Calculated properties

1. Ba$_{2}$MoO$_{6}$Zr (#139): r²SCAN+U cell volume per atom 14 Å3/atom
2. pseudowollastonite-type BaGeO$_{3}$: hybrid DFT (HSE06) cell volume per atom 18 Å3/atom
3. InRu$_{2}$Ta (#225): DFT (r2SCAN) net magnetization 0.0 Bohr magnetons per atom
4. F$_{4}$GaH (#2): r²SCAN+rVV10 net magnetization 0.0 Bohr magnetons per atom